1. monoclinic HfO2 (space group P21/c), Fe on Hf's site, net spin 6 μB at charge +2 and 5 μB at charge +1: HSE06 (remark: the same atoms are lower as another defect; the spin is unsure; such values missed their lab check) effective harmonic phonon energy of the q = +2 potential energy curve in the +2/+1 configuration coordinate diagram 27 meV, Franck–Condon relaxation energy in charge state +1 after a vertical transition from charge state +2 1.19 eV, Huang–Rhys S of the final charge state +1 after a vertical transition at the geometry of charge state +2 33, effective harmonic phonon energy of the q = +1 potential energy curve in the +2/+1 configuration coordinate diagram 30 meV, spectral width of the emission at T = 0 K (e⁻ capture, initial q = +2) 0.49 eV